Simulation summary

Task: estimate the r²SCAN+rVV10 on r²SCAN geometries result for one impact of a neutral 8 eV He atom on bare W(100) (incident along the normal, on a line that passes 1.81 Å from W at the top and 1.89 Å from W at the top, slab at 0 K, at the moment of the greatest force on the projectile) (remark: not checked against measurements; one trajectory, not a mean).
Answer: potential energy (relative to the slab at rest and the projectile far away) 7.36 eV